DFT results

Compound  Case  Method  Remark  H − H(separated reactants) at 298 K [kJ/mol]
product complex of the gas-phase ligand exchange Al(CH3)2Cl + Al(N(CH3)2)3 → Al(N(CH3)2)(CH3)2 + Al(N(CH3)2)2Cl  in the singlet electronic state  PW6B95-D3(BJ)//ωB97X-D3(BJ)  not checked against measurements  -244.2
intermediate of the gas-phase ligand exchange In(CH3)3 + Al(N(CH3)2)3 → In(N(CH3)2)(CH3)2 + Al(N(CH3)2)2(CH3)  spin singlet, original and newly formed bonds coexisting  ωB97M-V//ωB97X-D3(BJ)  not checked against measurements  -102.4
reactant-side complex (gas-phase ligand exchange, Nb(CH3)3Cl2 + Zn(C2H5)2 → Nb(C2H5)(CH3)2Cl2 + Zn(C2H5)(CH3))  in the singlet electronic state  r2SCAN-D4//ωB97X-D3(BJ)  not checked against measurements  -20.1
reactant complex of the gas-phase ligand exchange Cu(P(CH3)3)Cp + AlCl3 → Cu(P(CH3)3)Cl + AlCpCl2  in the singlet electronic state  PW6B95-D3(BJ)//ωB97X-D3(BJ)  not checked against measurements  -109.3
an intermediate of the gas-phase ligand exchange Ir(acac)(cod) + Al(CH3)2Cl → Ir(cod)Cl + Al(acac)(CH3)2  singlet, with both the old and the new bonds; acac: acetylacetonate, cod: 1,5-cyclooctadiene  PBE0-D3(BJ)//ωB97X-D3(BJ)  not checked against measurements  -88.8
reactant complex (RC) for the abstraction RhH(CO)4(g) + Cl(g) → Rh(CO)4(g) + HCl(g)  total electron spin 1/2  r2SCAN-D4//ωB97X-D3(BJ)  not checked against measurements  -101.5
the product complex of the gas-phase ligand exchange ScBr3 + Al(N(CH3)2)3 → Sc(N(CH3)2)Br2 + Al(N(CH3)2)2Br  singlet  ωB97M-V//ωB97X-D3(BJ)  not checked against measurements  -256.1
reactant complex of the gas-phase ligand exchange Ni(tmeda)Cl2 + SiH3N(CH3)2 → Ni(N(CH3)2)(tmeda)Cl + SiH3Cl  triplet; tmeda: tetramethylethylenediamine  PBE0-D3(BJ)//ωB97X-D3(BJ)  not checked against measurements  -37.2
the reactant complex of the gas-phase ligand exchange PtH2(MeCp)(CH3) + BH3 → PtH3(MeCp) + BH2CH3  singlet  PW6B95-D3(BJ)//ωB97X-D3(BJ)  not checked against measurements  -46.1
prereaction complex for gas-phase formation of NiI2 and HCl from NiClI and HI by protonolysis  multiplicity = 3  r2SCAN-D4//ωB97X-D3(BJ)  not checked against measurements  -42.0
product complex of the gas-phase protolysis Ru(Me-amd)2(CO)2 + CH3OH → Ru(Me-amd)(CH3O)(CO)2 + HMe-amd  singlet; HMe-amd: N,N'-dimethylacetamidine, Me-amd: N,N'-dimethylacetamidinate  ωB97M-V//ωB97X-D3(BJ)  not checked against measurements  -53.0
product complex of the gas-phase reaction Si(CH3)2(N(CH3)2)2 + Si(OH)3(Si(OH)3) → Si(CH3)2(N(CH3)2)(Si(OH)3) + Si(OH)3(N(CH3)2)  singlet; second reactant: a molecular model of an oxygen vacancy, which is an Si-Si bond; surface modeled: silica  ωB97M-V//ωB97X-D3(BJ)  not checked against measurements  -85.3
reactant-side complex (gas-phase ligand exchange, NiCl2 + Zn(C2H5)2 → Ni(C2H5)Cl + Zn(C2H5)Cl)  multiplicity = 3  PW6B95-D3(BJ)//ωB97X-D3(BJ)  not checked against measurements  -40.2
product complex of the gas-phase silylation Rh(Me-amd)(CO)2 + Si2H6 → Rh(SiH3)(CO)2 + SiH3N(C(CH3)(NCH3))(CH3)  singlet; Me-amd: N,N'-dimethylacetamidinate  ωB97M-V//ωB97X-D3(BJ)  not checked against measurements  -100.8
reactant complex of the gas-phase oxidative addition IrCp + CH3OH → IrH(CH3O)Cp  multiplicity = 3  PBE0-D3(BJ)//ωB97X-D3(BJ)  not checked against measurements; strong spin-orbit coupling is left out  -103.8
reactant complex (RC) for the abstraction Pt(CH3)2(CO)2(g) + O(g) → Pt(CH2)(CH3)(CO)2(g) + OH(g)  multiplicity = 3  ωB97M-V//ωB97X-D3(BJ)  not checked against measurements  -42.7